Simulation summary

| Compound | Space group | Case | Functional | Remark | Result |
|---|---|---|---|---|---|
| Ti4IrCo | P4/mmm | Hf_{Ti} center (next to 4 Co, 1 Ir and 9 Ti), 1 in 16 | DFT-HSE06 | - | DOS within ~0.4 eV of E_F 0.495 states/eV per atom; spin polarization around the Fermi energy 4.44 %; total magnetic moment per cell 2.558 μB; maximum atom-resolved spin moment 1.633 μB |
| AgCu3 | P4/mmm | Vac_{Cu}^{0} center (next to 4 Ag and 8 Cu), 32-atom cell, Cu-rich | DFT (LDA) | doubtful: it includes the strain energy of another functional's geometry | formation energy 1.41 eV |